- reaction Co(tmeda)Cl2* → Co(tmeda)Cl* + Cl* on Co(0001), tmeda: tetramethylethylenediamine: RPBE//rev-vdW-DF2 (remark: a bond is so stretched that an adsorbate may be little more than its pieces; the path may not begin at the reactant's pose; it probably has a faster way to split; no saddle was found on the path; further bonds break past the saddle) energy of the proposed path's top above the adsorbed reactant 0.10 eV
- the reaction SiH2I2* → SiHI2* + H* on Si-terminated tetragonal WSi2(112) precovered with 8.0 Cl per nm², 1.24 nm² cell: RPBE//rev-vdW-DF2 (remark: the surface itself rearranges; the layer rearranges into a lower form than its reference; the layer has a lower arrangement that the search missed; counts from the reactant's rearranged layer; the top may be too high, as its layer is in a higher form than the reactant's; may include a further rebuilding of the surface; no saddle was found on the path; the reactant is unbound in this method, so this means little) energy of the proposed path's top above the adsorbed reactant 2.12 eV
- reaction Sc(Me-amd)Cp2* → Sc(Me-amd)(Cp)* + (Cp)* on Al/Sc-terminated Al3Sc(111), Me-amd: N,N'-dimethylacetamidinate: rev-vdW-DF2 (remark: this method missed its lab check; no saddle, as the path falls straight to the products) energy of the proposed path's top above the adsorbed reactant 0.07 eV, energy of the proposed path's top relative to the gas-phase reactant -1.18 eV
- ethylcyclopentadienyl-splitting step Al(CH3CH(CH2)CH3)2(EtCp)* → Al(CH3CH(CH2)CH3)2* + (EtCp)* on the Al-terminated RuAl(100) surface: RPBE//rev-vdW-DF2 (remark: an adsorbate's ring lies on the surface, and has nearly left its metal; no saddle, and the path may rise further) energy of the proposed path's top above the adsorbed reactant 0.06 eV
- Al(CH3)3* dissociation into Al(CH3)2* and CH3* on Mo(110) with 4.5 preadsorbed N(CH3)2 per nm², 1.12 nm² surface supercell: optB88-vdW//rev-vdW-DF2 (remark: the same calculation in rev-vdW-DF2 missed its lab check on clean surfaces' barriers; the layer rearranges into a higher form than its reference, and a lower one may exist; the barrier may be far too high, as the top wasn't joined to the reactant; no saddle, as the path falls straight to the products) energy of the proposed path's top above the adsorbed reactant 1.56 eV, energy of the proposed path's top relative to the gas-phase reactant 0.95 eV
- reaction Al(C2H5)(acac)* → Al(acac)* + C2H5* on Al-terminated NiAl(100), acac: acetylacetonate: r2SCAN+rVV10//rev-vdW-DF2 (remark: the same calculation in rev-vdW-DF2 missed its lab check; the barrier may be far too high, as the top wasn't joined to the reactant; no saddle, as the path falls straight to the products) energy of the proposed path's top above the adsorbed reactant 1.22 eV
- surface step SiH3CH3* → SiH2CH3* + H* on the Ni termination of δ-Ni2Si(100) (cell axes b < a < c) covered beforehand with 5.7 CO per nm², 1.05 nm² surface supercell: rev-vdW-DF2 (remark: this method missed its lab check on clean surfaces' barriers; the layer rearranges into a higher form than its reference, and a lower one may exist; no saddle was found on the path) energy of the proposed path's top above the adsorbed reactant 0.05 eV, energy of the proposed path's top above the separately adsorbed products 0.01 eV, energy of the proposed path's top relative to the gas-phase reactant -1.33 eV, energy of the proposed path's top less that on the clean surface, both relative to the gas 0.28 eV
- reaction Rh(acac)(CO)2* → Rh(CO)2* + acac* on Rh(111) precovered with 7.6 CO per nm², 1.57 nm² cell, acac: acetylacetonate: r2SCAN+rVV10//rev-vdW-DF2 (remark: the same calculation in rev-vdW-DF2 missed its lab check on clean surfaces' barriers; the barrier may be far too high, as the path may not begin at the reactant's lowest pose; the barrier may be far too high, as the top wasn't joined to the reactant; no saddle, as the path falls straight to the products; the slab's lower magnetic state isn't used) energy of the proposed path's top above the adsorbed reactant 1.15 eV, energy of the proposed path's top relative to the gas-phase reactant -1.81 eV
- the reaction Co(CH2CHCH2)(CO)3* → Co(CH2CHCH2)(CO)2* + CO* on Si-terminated CoSi2(111) precovered with 8.1 Cl per nm², 1.49 nm² cell: RPBE//rev-vdW-DF2 (remark: the surface itself rearranges; the layer rearranges into a higher form than its reference, and a lower one may exist; the barrier may be far too high, as the top wasn't joined to the reactant; no saddle, as the path falls straight to the products; the reactant is unbound in this method, so this means little) energy of the proposed path's top above the adsorbed reactant 1.09 eV
- the reaction cyclo[CH(O)CH2CH2CHCHCH2CH2CH]* → cyclo[CCH(O)CH2CH2CHCHCH2CH2]* + H* on Ir(100): optB88-vdW//rev-vdW-DF2 (remark: the same calculation in rev-vdW-DF2 missed its lab check; no saddle was found on the path) energy of the proposed path's top above the adsorbed reactant 0.06 eV
- the reaction Al(CH3CH(CH2)CH3)2(N(CH3)2)* → Al(CH3CH(CH2)CH3)(N(CH3)2)* + CH3CH(CH2)CH3* on Al-terminated D023-ZrAl3(110): r2SCAN+rVV10//rev-vdW-DF2 (remark: the same calculation in rev-vdW-DF2 missed its lab check; no saddle was found on the path) energy of the proposed path's top above the adsorbed reactant 0.07 eV, energy of the proposed path's top relative to the gas-phase reactant -2.07 eV
- Al(CH3CH(CH2)CH3)(Cp)(ads) → Al(Cp)(ads) + CH3CH(CH2)CH3(ads) on Al3Ti(110) (Al termination): rev-vdW-DF2 (remark: this method missed its lab check; no saddle, as the path falls straight to the products) energy of the proposed path's top above the adsorbed reactant 0.19 eV
- dissociation of adsorbed MoO2Br2 into adsorbed MoOBr2 and O on Mo/Si-terminated tetragonal MoSi2(110): RPBE//rev-vdW-DF2 (remark: it probably has a faster way to split; no saddle, as the path falls straight to the products) energy of the proposed path's top above the adsorbed reactant 0.24 eV, energy of the proposed path's top relative to the gas-phase reactant -1.91 eV
- the reaction AlH(CH3)2* → AlH(CH3)* + CH3* on Al/Cu-terminated η2-CuAl(001) (axes b < c < a): optB88-vdW//rev-vdW-DF2 (remark: the same calculation in rev-vdW-DF2 missed its lab check; no saddle was found on the path) energy of the proposed path's top above the adsorbed reactant 0.14 eV, energy of the proposed path's top relative to the gas-phase reactant -1.61 eV
- Al(C2H5)2(acac)* → Al(C2H5)2* + acac* step on the Al-terminated (10-11) facet of Ni2Al3, acac: acetylacetonate: optB88-vdW//rev-vdW-DF2 (remark: the same calculation in rev-vdW-DF2 missed its lab check; no saddle was found on the path) energy of the proposed path's top above the adsorbed reactant 1.11 eV, energy of the proposed path's top relative to the gas-phase reactant -1.81 eV
- the reaction Si3H8* → SiH3SiH2* + SiH3* on Si-terminated TaSi2(10-12) precovered with 15.7 F per nm², 1.53 nm² cell: RPBE//rev-vdW-DF2 (remark: the surface itself rearranges; the layer rearranges into a lower form than its reference; an adsorbed state may be short-lived; it may split as it lands; the layer has a lower arrangement that the search missed; counts from the reactant's rearranged layer; the search may have missed a lower arrangement of the layer; may include a further rebuilding of the surface; no saddle, and the path may rise further; the reactant is unbound in this method, so this means little) energy of the proposed path's top above the adsorbed reactant 2.21 eV
- reaction SiI* → I* + Si* on Si/Ti-terminated C54-TiSi2(131) (axes a < b < c): r2SCAN+rVV10//rev-vdW-DF2 (remark: the same calculation in rev-vdW-DF2 missed its lab check; no saddle was found on the path; the top lies below the separated reactants or products) energy of the proposed path's top above the adsorbed reactant -0.01 eV
- elementary step Zn(Me-amd)(C2H5)* → Zn(C2H5)* + Me-amd* on the Ni(111) surface, Me-amd: N,N'-dimethylacetamidinate: optB88-vdW//rev-vdW-DF2 (remark: the same calculation in rev-vdW-DF2 missed its lab check; no saddle was found on the path) energy of the proposed path's top above the adsorbed reactant 0.00 eV, energy of the proposed path's top relative to the gas-phase reactant -2.60 eV
- SiH3SiHSiH3* dissociation into SiH3SiH* and SiH3* on the Si/Ti-terminated Ti5Si3(0001) surface: RPBE//rev-vdW-DF2 (remark: the program warned about an electronic state; the barrier may be far too high, as the top wasn't joined to the reactant; no saddle, as the path falls straight to the products) energy of the proposed path's top above the adsorbed reactant 0.55 eV
- SiH2SiH2* splitting into 2 SiH2* on Si-terminated Mo3Si(110) precovered with 4.4 Cl per nm², 1.35 nm² surface supercell: rev-vdW-DF2 (remark: this method missed its lab check on clean surfaces' barriers; the barrier may be too high, as the path starts above the reactants' lowest state; no saddle was found on the path) energy of the proposed path's top above the adsorbed reactant 0.57 eV, energy of the proposed path's top above the separately adsorbed products 0.98 eV, energy of the proposed path's top less that on the clean surface, both relative to the gas -0.31 eV
- elementary step RuOF4* → RuF4* + O* on Al-covered Ru(0001) with 13.8 preadsorbed Al atoms per nm², 1.02 nm² surface supercell: r2SCAN+rVV10//rev-vdW-DF2 (remark: the same calculation in rev-vdW-DF2 missed its lab check on clean surfaces' barriers; an adsorbed state may be short-lived; it may split as it lands; no saddle, as the path falls straight to the products; further bonds break past the saddle; the top lies below the separated reactants or products) energy of the proposed path's top above the adsorbed reactant -0.16 eV
- reaction Co(iPr-amd)2* → Co(iPr-amd)* + iPr-amd* on Co/Si-terminated CoSi(100) precovered with 5.1 Cl per nm², 1.56 nm² cell, iPr-amd: N,N'-diisopropylacetamidinate: r2SCAN+rVV10//rev-vdW-DF2 (remark: the same calculation in rev-vdW-DF2 missed its lab check on clean surfaces' barriers; the energy of spin polarization is rev-vdW-DF2's; includes a transfer of charge that depends on the cell, and is probably overstated; the surface itself rearranges; the layer rearranges into a higher form than its reference, and a lower one may exist; a lower path may have been missed; no saddle was found on the path; the slab's lower magnetic state isn't used; may be off by tenths of an eV, from the treatment of spin; may be bound too weakly, as this method favours another spin) energy of the proposed path's top above the adsorbed reactant 1.52 eV